Calculated properties

## Ge1 Sb2 Se1 Te3 (R3m), atomically thin sheet, 1 layer
PET-OMAD-S (machine-learned potential) results
remark: doubtful: it includes the strain energy of another functional's geometry
E_f: -0.11 eV/atom

## Al8 Cu1 Mo2 Ni1 (P4/mmm)
PW91 results
remark: doubtful: it includes the strain energy of another functional's geometry
E_f: -0.28 eV/atom